PBEsol on HSE06 geometries gives Y substituting for Al paired with Y substituting for Al (YAl–YAl) in aluminum nitride (charge -1, spin 1/2, about Cs symmetry, nucleus: Al with 4 N at 1.87 to 1.90 Å, 5.33 Å from the atom with the most spin) a ²⁷Al CQ of 2.14 MHz and a net spin within the atom's Voronoi cell of 0.010 electrons.
DFT-HSE06 predicts that Ca on Al's site next to F on O's site in α-Al2O3 [R-3c] (charge -1, spin 1/2, about C1 symmetry, nucleus: Al with 5 O at 1.81 to 2.04 Å, 2.72 Å from the atom with the most spin) (remark: this charge is never the stable one) has a ²⁷Al CQ of -5.06 MHz, an asymmetry parameter η of 0.25, a net spin within the atom's Voronoi cell of 0.080 electrons, a s-projected spin magnetization within the atom's PAW sphere of 0.014 electrons, a p-orbital spin population in the atom's PAW sphere of 0.016 electrons and a d-orbital spin population in the atom's PAW sphere of 0.007 electrons.